DFT results

We ran HSEsol on SnSr2SiN4 in #4 and found that its magnetization M is 0.0 μB per atom. We ran r2SCAN+rVV10 on BaN4 in #141 and found that its magnetization M is 0.0 μB per atom. We ran r²SCAN on Pd2NiTc3 in #59 and found that its magnetization M is 0.0 μB per atom. We ran r²SCAN on Cs2PbW3O12 in R32 and found that its magnetization M is 0.0 μB per atom. We ran r²SCAN on Be20PoS19 in #82 and found that its magnetization M is 0.0 μB per atom. When Al8NiHf3 in #12 is calculated with r²SCAN, the magnetization M is 0.0 μB per atom. When Ca3BaTe2Se2 in #129 is calculated with r2SCAN+rVV10, the magnetization M is 0.0 μB per atom. When Zr3N in #182 is calculated with LDA, the magnetization M is 0.0 μB per atom. We ran r²SCAN on SnNaP in #186 and found that its magnetization M is 0.0 μB per atom. We ran r²SCAN on La3Ca2Ge3 in #193 and found that its magnetization M is 0.0 μB per atom. We ran r²SCAN on Sb4B3N3 in #150 and found that its magnetization M is 0.0 μB per atom. When Rh2TiGa in C2/m is calculated with r²SCAN, the magnetization M is 0.0 μB per atom. When yttrium disilicate (Y2Si2O7) in #15 is calculated with r2SCAN+rVV10, the magnetization M is 0.0 μB per atom. We ran r2SCAN+rVV10 on Na2AsSe2S in #12 and found that its magnetization M is 0.0 μB per atom. We ran r²SCAN on Co2TeO6 in #136 and found that its magnetization M is 0.0 μB per atom. When BiZrTh in #139 is calculated with r2SCAN+rVV10, the magnetization M is 0.0 μB per atom.